LiCa5V3O9 [C2/m] / HSE (remark: the magnetic order is undecided) / net magnetic moment μ: 0.1 μ_B/atom
Mn2SnO6 [Pnma] / r²SCAN+U / net magnetic moment μ: 0.0 μ_B/atom
Al3Ti4Si5 [Amm2] / r²SCAN / net magnetic moment μ: 0.0 μ_B/atom
BeB10C4 [C2] / r²SCAN / net magnetic moment μ: 0.0 μ_B/atom
ordered Cs0.5Rb0.5BaZrNbO6 [P-4m2] / r²SCAN / net magnetic moment μ: 0.0 μ_B/atom
Al2CsSbTe2 [P-4m2] / HSE06+D3 / net magnetic moment μ: 0.0 μ_B/atom
PdGe7V16O48 [P-1] / r²SCAN+U / net magnetic moment μ: 0.0 μ_B/atom
ZnMg2O3 [P4/mmm] / HSE / net magnetic moment μ: 0.0 μ_B/atom
NiAs-type BiRh [P6_3/mmc] / r²SCAN / net magnetic moment μ: 0.0 μ_B/atom
U2MnO6 [Immm] / HSE / net magnetic moment μ: 0.0 μ_B/atom
PtTi2B2 [Cmmm] / r²SCAN / net magnetic moment μ: 0.0 μ_B/atom
AgIn5Hf2(BO3)8 [R-3] / r²SCAN / net magnetic moment μ: 0.0 μ_B/atom
AgK2P [Cmcm] / r²SCAN+rVV10 / net magnetic moment μ: 0.0 μ_B/atom
Bi2Y2O [C2/m] / r²SCAN+rVV10 / net magnetic moment μ: 0.0 μ_B/atom
ThScLuCsTe2 [P4mm] / r²SCAN / net magnetic moment μ: 0.0 μ_B/atom
MgNiO3 [R-3] / r²SCAN+rVV10 / net magnetic moment μ: 0.0 μ_B/atom
Ti8KO8N4 [P-3m1] / r²SCAN / net magnetic moment μ: 0.0 μ_B/atom
WSmN3 [Pna2_1] / r²SCAN (remark: 4f moments left out) / net magnetic moment μ: 0.0 μ_B/atom
La2Sr2SiTe2Se [R-3m] / r²SCAN+rVV10 / net magnetic moment μ: 0.0 μ_B/atom
Zn6K12OTe11 [Cm] / r²SCAN+rVV10 / net magnetic moment μ: 0.0 μ_B/atom
HfAl7NiAg7Te16 [P2] / HSEsol / net magnetic moment μ: 0.0 μ_B/atom
ordered HfNiSn0.5Ge0.5 [P-4m2] / r²SCAN+rVV10 / net magnetic moment μ: 0.0 μ_B/atom
Os2RuTe6 [Pbca] / r²SCAN+rVV10 / net magnetic moment μ: 0.0 μ_B/atom
CuSrBaSF3 [P4/nmm] / r²SCAN / net magnetic moment μ: 0.0 μ_B/atom